Calculated properties

1. reaction Ti(N(CH3)2)4* → Ti(CH3NCH2)(N(CH3)2)3* + H* on Si/Ti-terminated C54-TiSi2(131) (axes a < b < c): rev-vdW-DF2 (remark: this method missed its lab check) activation energy from the adsorbed reactant 0.91 eV, apparent activation barrier, referenced to the gas-phase reactant -1.93 eV
2. non-crystalline In–Ga–Zn oxide with [In]:[Ga]:[Zn] = 1:1:2, O atom (of a hydroxyl; neighbours Ga at 1.90 Å (which has 4 O), In at 2.22 Å (6 O), In at 2.47 Å (6 O); H at 1.038 Å; 1.04 Å from the defect) at interstitial H (charge -1; as a hydroxyl; nearest metals Ga at 2.3 Å, Ga at 2.4 Å, In at 2.8 Å, In at 2.8 Å and Zn at 2.9 Å): HSE06 ΔSCF on r2SCAN geometries (remark: a learned potential made the glass; it may ionize in a larger cell; metals trap two of the electrons, and in HSE06 such forms are almost never as stable as charge +1; includes a lasting rearrangement of the glass; without the cell's charged background, about 0.2 eV higher per unit of positive charge) O 1s XPS binding energy shift vs. the mean over O atoms in the defect-free film 1.28 eV
3. non-crystalline In–Ga–Zn oxide with [In]:[Ga]:[Zn] = 3:1:2, O atom (of a hydroxyl; neighbours Zn at 2.11 Å (which has 4 O), In at 2.17 Å (5 O), In at 2.34 Å (6 O); H at 0.980 Å; 0.98 Å from the defect) at interstitial H (charge +1; as a hydroxyl; nearest metals Zn at 2.4 Å, In at 2.5 Å, Zn at 2.7 Å, In at 2.8 Å and Ga at 2.8 Å): DFT-r2SCAN (remark: such values missed their lab check; a learned potential made the glass) oxygen-17 quadrupolar coupling C_Q -5.56 MHz, electric field gradient asymmetry parameter 0.69
4. chlorine diffusion along the CSL heterointerface of Cu(111) and N-terminated TaN(0001) in the WC structure, matched at 4:3 surface cells, rotated by 30°, TaN strained by -0.6% and -0.6%: RPBE (remark: the same calculation in r2SCAN missed its lab check; an idealized interface) sum of migration energy along [-101] and any defect formation energy 0.67 eV, sum of migration energy along [1-21] and any defect formation energy 0.67 eV, activation energy in the easiest direction minus the bulk value -0.58 eV, activation energy in the easiest direction minus the bulk value, plus the segregation energy -1.09 eV
5. zinc-blende boron monophosphide in F-43m, No. 216, H<sub>P</sub>, charge +2, H relaxed off the site, no free-carrier scattering: HSE06 (partly with r2SCAN force constants) + T-matrix and Boltzmann transport (remark: the same calculation in r2SCAN missed its lab check on dopants that give free carriers; from a small supercell, whose images affect the defect strongly) critical defect concentration for a 10% drop in κ<sub>L</sub> at 300 K 1.8e+18 cm⁻³, critical defect concentration for a 50% drop in κ<sub>L</sub> at 300 K 2.4e+19 cm⁻³
6. an extra Rh atom in amorphous SiOₓ with x = 1.75, charge -1, mean over cells' lowest sites: DFT-r2SCAN (remark: this method missed its lab check; the glass is a bond-switching model) NN distance around Rh 2.17 Å
7. a shorted capacitor of tetragonal (P4mm) PbZr0.5Ti0.5O3 (001) between Cr(001) electrodes, 16 cation planes thick, ending in (Zr,Ti)O2 below and PbO above, ordered alloy, bcc Cr strained to fit the film, abrupt single-domain model, polarized toward the top interface, planes counted from the interface that the polarization points away from: r2SCAN+rVV10 (remark: not checked against measurements) LDOS at E<sub>F</sub> (cation plane 13) 0.0015 per eV per cation, LDOS at E<sub>F</sub> (cation plane 14) 0.014 per eV per cation, LDOS at E<sub>F</sub> (cation plane 15) 0.076 per eV per cation, LDOS at E<sub>F</sub> (cation plane 16) 0.18 per eV per cation
8. zircon (ZrSiO<sub>4</sub>), Al<sub>Si</sub>–H<sub>i</sub> complex, charge -1, spin 1/2, about C1 symmetry, nucleus: O with 1 Si at 1.61 Å and 2 Zr at 2.17 to 2.19 Å, 2.17 Å from the atom with the most spin: r2SCAN on HSE06 geometries (remark: this charge is never the stable one) net unpaired spin inside the atomic Voronoi polyhedron 0.035 electrons